Calculated properties

ZrB12 [Fm-3m], -1.2% biaxial strain in the (111) plane by CHGNet 0.3.0 (machine-learned potential) -> softest optical mode frequency at q = 0 (negative if unstable) -54.49 cm-1